Q: What does HSEsol, of the electrons alone, at long wavelengths give for orthorhombic CuGaTeS (I2$_{1}$2$_{1}$2$_{1}$, No. 24)?
A: The refractive index anisotropy (Δn) is 0.018 and the refractive index (RI) is 2.847.

Q: What does r²SCAN give for a (11$\bar{1}$)-oriented surface of monoclinic BaSrCoN$_{2}$ (C2/m, No. 12)?
A: The surface energy γ is 0.44 J m⁻².

Task: estimate the AMSET without the carriers' screening of phonons (r2SCAN's bands fitted to HSE06's, with spin-orbit coupling) result for tetragonal ordered Mg$_{0.5}$Cd$_{0.5}$Se (P$\bar{4}$m2, No. 115).
Answer: relative contribution of polar optical phonons to electron scattering in the pure crystal at 600 K 96 %, ratio of the maximum n-type power factor along the best axis to the worst-axis power factor at the same carrier concentration (AMSET, 600 K) 1.1, AMSET power factor at 600 K and optimal electron doping along the most favourable axis 3.4 μW/(cm K²), n-type electrical conductivity from AMSET at a carrier density of 10¹⁹ cm⁻³ and T = 600 K 99 S/cm and electron drift mobility μ computed using AMSET at a carrier density of 10¹⁹ cm⁻³ and 600 K 62 cm²/(V s)

Task: estimate the r²SCAN result for the (110) surface of SrGe6N8 (Imm2).
Answer: ionization energy 4.74 eV

Q: What does PBEsol give for a (100)-oriented surface of orthorhombic CoAl$_{6}$ (Cmcm, No. 63) (spin-paired calculation)?
A: The surface energy γ is 1.12 J m⁻².

Q: What does r²SCAN give for ZnSc$_{2}$O$_{4}$ spinel?
A: The phononic thermal conductivity κ$_{ph}$ parallel to the crystallographic a axis at 300 K from the BTE at the r2SCAN level is 15.31 W/(m K), the phonon thermal conductivity along b at 300 K from r²SCAN Boltzmann transport calculations is 15.31 W/(m K), the κ$_{ph}$ ∥ c (300 K, BTE, r2SCAN) is 15.31 W/(m K), the mean free path above which phonons carry half of the heat at 300 K (Boltzmann transport, r²SCAN) is 97.8 nm, the average LTC at 300 K excluding isotope scattering, from r2SCAN Boltzmann transport calculations is 15.48 W/(m K) and the fractional four-phonon contribution to the inverse lifetime of heat-carrying phonons at 300 K from Boltzmann transport theory at the r2SCAN level is 5.2 %.

Q: What does r²SCAN give for tetragonal BaNd$_{2}$Mn$_{2}$O$_{7}$ (I4/mmm, No. 139) (remark: 4f moments left out; the magnetic order is undecided)?
A: The largest local moment is 3.37 μB, the J$_{s}$ is 0.60 T, the absolute value of the spin polarization at E$_{F}$ is 100 % and the energy of the lowest non-ferromagnetic order relative to the ferromagnetic state is 0.0 meV per magnetic atom.

Q: What does r2SCAN+rVV10 give for a (103)-oriented surface of tetragonal PrNi$_{2}$Sn$_{2}$ (I4/mmm, No. 139) (spin-paired calculation)?
A: The surface energy γ is 1.02 J m⁻².

Task: estimate the r2SCAN+rVV10 result for a (11$\bar{2}$)-oriented surface of triclinic Cu$_{13}$Si$_{2}$ (P$\bar{1}$, No. 2).
Answer: surface energy γ 1.71 J m⁻²

Q: What does r²SCAN give for a (100)-oriented surface of pyrite-type copper disulfide?
A: The surface energy γ is 0.28 J m⁻².

Q: What does Boltzmann equation in the hybrid HSE06 give for orthorhombic Lu$_{2}$WO$_{6}$ (P2$_{1}$2$_{1}$2$_{1}$, No. 19) (temperature: 300)?
A: The average lattice thermal conductivity at 300 K from the Boltzmann transport equation (HSE06) is 2.81 W/(m K), the lattice thermal conductivity along the least conductive direction at 300 K (BTE, HSE06) is 2.64 W/(m K), the max/min LTC anisotropy at 300 K (DFT-HSE06 + BTE) is 1.11, the average phonon linewidth-to-frequency ratio at 300 K from the Boltzmann transport equation with HSE06 is 2.66 % and the proportion of lattice thermal conductivity due to interband phonon tunnelling at 300 K (Boltzmann transport, HSE06) is 15.06 %.

Q: What does r2SCAN+rVV10 give for the (041) surface of CaMgF4 (Cmc21)?
A: The surface energy γ is 0.78 J m⁻².

Q: What does r2SCAN with independent particles and r2SCANh's gap give for YAsTe (Pnma) (gap: own, wavelength: 589, thickness: 500)?
A: The difference in optical absorption threshold between polarizations is 0.33 eV, the absorption coefficient at 589 nm is 27.42 per μm, the maximum theoretical power conversion efficiency (PCE) of a solar absorber layer 500 nm thick is 20.9 % and the ε$_{∞}$ (IPA) is 16.45.

Q: What does AMSET without the carriers' screening of phonons (r2SCAN's bands fitted to HSE06's, with spin-orbit coupling) give for rhombohedral BiScS$_{3}$ (R3c, No. 161)?
A: The hole mobility at 600 K (AMSET) is 5 cm²/(V s), the p-type PF_max (AMSET, 600 K) is 8.4 μW/(cm K²), the Seebeck coefficient calculated with AMSET at 600 K and a hole concentration of 10¹⁹ cm⁻³ is 468 μV/K, the peak p-type ZT at 600 K with an assumed lattice thermal conductivity is 0.38, the second-best-axis μ$_{p}$ at 600 K computed with AMSET is 5 cm²/(V s) and the Fröhlich scattering rate for holes in the pristine material at 600 K is 317.1 per ps.

Task: estimate the r²SCAN result for cubic ordered Zr$_{0.25}$Ti$_{0.75}$N (Pm$\bar{3}$m, No. 221).
Answer: majority-minus-minority spin polarisation of the current 0.00 %, smallest unscreened plasma frequency for any polarisation direction 7.47 eV, ħω_p (largest principal component) 7.47 eV, resistivity scaling figure of merit ρ$_{0}$ × λ 6.5 10⁻¹⁶ Ω m², product of bulk resistivity and mean free path along the most favourable axis 6.5 10⁻¹⁶ Ω m² and resistivity–mean free path product along the least favorable axis 6.5 10⁻¹⁶ Ω m²

Task: estimate the r2SCAN+U result for orthorhombic ErMnO$_{3}$ (erbium manganite) (Pnma, No. 62).
Answer: mass per unit volume 8.07 g/cm^3 and formation energy ΔE$_{cp}$ relative to the most competing phases 21 meV atom⁻¹
In experiments on ErMnO3 (hexagonal, P63cm), the density is 7.282 g/cm³ (X-ray diffraction).

Q: What does perturbation theory (r2SCAN) give for HgSiN2 (Pna21)?
A: The ε$_{∞}$ used in AMSET is 6.7.

Q: What does a fit to the RPA's screening (on r2SCAN's bands) give for trigonal MgGeTeO$_{6}$ (P$\bar{3}$1c, No. 163)?
A: The screening parameter is 1.45 Å⁻¹.

Task: estimate the r²SCAN result for monoclinic Bi$_{3}$O$_{5}$ (C2/m, No. 12).
Answer: average volume per atom 16.2 Å³/atom

Q: What does r²SCAN give for a (201)-oriented NdPd₂Sn₂ surface (P4/nmm)?
A: The surface energy γ is 1.08 J m⁻².

Q: What does r2SCAN+U give for tetragonal GeVO$_{4}$ (I4$_{1}$md, No. 109)?
A: The largest local moment is 0.82 μB, the J$_{s}$ is 0.00 T and the energy of the lowest non-ferromagnetic order relative to the ferromagnetic state is -2 meV per magnetic atom.

Q: What does r²SCAN give for orthorhombic VNiAs (Pnma, No. 62)?
A: The shear elastic modulus is 77 GPa and the elastic modulus (E) is 198 GPa.

Task: estimate the r2SCAN+U result for triclinic CuV(PO$_{4}$)$_{2}$ (P$\bar{1}$, No. 2).
Answer: calculated lowest direct bandgap 1.48 eV

Q: What does r²SCAN give for a (101̄)-oriented K₃TbCl₆ surface (P2₁/c)?
A: The surface energy γ is 0.22 J m⁻².